r²SCAN+rVV10 predicts that ThPtHg in P-6m2 has a net moment of 0.00 μB/atom.
r²SCAN+U gives rhombohedral IrV(BO3)2 in R-3 a net moment of 0.00 μB/atom.
r2SCAN predicts that GeSb2Te in R-3m has a net moment of 0.00 μB/atom.
PBEsol predicts that Nb2CuC MAX phase has a net moment of 0.00 μB/atom.
r2SCAN predicts that tetragonal K2Na6PdGa in P4/nmm has a net moment of 0.00 μB/atom.
r2SCAN predicts that tetragonal ScGa2Ge in P4/mmm has a net moment of 0.00 μB/atom.
r²SCAN+rVV10 predicts that KHg2NbMo2Te2Se4 in C2 has a net moment of 0.00 μB/atom.
r²SCAN+rVV10 gives monoclinic Dy5AsSe5 in C2/m (remark: 4f moments left out) a net moment of 0.00 μB/atom.
r2SCAN predicts that hexagonal CsB2C12 in P6/m has a net moment of 0.00 μB/atom.
r2SCAN predicts that triclinic Cu7B6Se6 in P-1 has a net moment of 0.00 μB/atom.
r2SCAN gives orthorhombic LiAlSiS4 in Pnma a net moment of 0.00 μB/atom.
r2SCAN gives Hf5N4 in P-3m1 a net moment of 0.00 μB/atom.
r²SCAN+rVV10 gives cubic K2Cu4Si3Te9 in Im-3 a net moment of 0.00 μB/atom.
r²SCAN+D4 predicts that trigonal Hf4C3F2 in P-3m1 has a net moment of 0.00 μB/atom.
r²SCAN+rVV10 gives Cd2AsI in P3m1 a net moment of 0.00 μB/atom.
HSE06 predicts that cubic La2O3 in Ia-3 has a net moment of 0.00 μB/atom.